DFT results

| formula | space group | theory | result |
|---|---|---|---|
| monoclinic Sr3MoO6 | C2/m, No. 12 | PBEsol | V/N 14.6 A^3/atom |
| tetragonal TiNi6Pb | P4/mmm, No. 123 | HSE06 | bulk elastic modulus 181 GPa |
| cubic Ti6NiAl | Pm-3, No. 200 | PET-OMAD-S (machine-learned potential) | V/N 15.2 A^3/atom |
| Pb3S2Te | Immm | r²SCAN-L | formation energy from the elements -0.60 eV/atom |